Computed values

Formula	Symmetry	System	Method	Remark	Result
La2ScAlO6	R-3	-	DFT-LDA	doubtful	direction-averaged hole mass m$_{h}$ (harmonic mean) 1.011 m0
GaAlP2	Cm	-	DFT (PBEsol)	-	direction-averaged hole mass m$_{h}$ (harmonic mean) 0.275 m0
NaBaCeSbO₆	No. 216	ε = -1.5% along [111], all other strain components zero	DFT (PBEsol)	doubtful	direction-averaged hole mass m$_{h}$ (harmonic mean) 1.895 m0
lithium niobate (LiNbO$_{3}$)	C2/m	uniaxially strained by +1% along [010]	DFT (PBEsol)	-	direction-averaged hole mass m$_{h}$ (harmonic mean) 1.493 m0; E(ε) − E(0) 0.588 meV per atom; uniaxial normal stress (compression negative) 1.551 GPa